Q: What does PBE give for a sheet of NbSSe?
A: The near-Fermi-level density of states (DOS, window half-width ≈ 0.2 eV) is 0.930 states/eV per atom.

Task: estimate the GFN1-xTB (tight binding) result for Si2CGe (space group P3m1) ((11-20) in-plane biaxial strain of +1.6%, no out-of-plane cell relaxation).
Answer: near-Fermi-level density of states (DOS, window half-width ≈ 0.2 eV) 0.068 states/eV per atom, strain energy E_s 7.331 meV atom⁻¹ and avg. in-plane stress (+ = tension) 4.277 GPa

Q: What does LDA give for Nb2CAs MAX phase (space group P63/mmc)?
A: The near-Fermi-level density of states (DOS, window half-width ≈ 0.2 eV) is 0.355 states/eV per atom.

Q: What does rSCAN give for HfZrTi3N5 (space group Imm2)?
A: The near-Fermi-level density of states (DOS, window half-width ≈ 0.2 eV) is 0.375 states/eV per atom.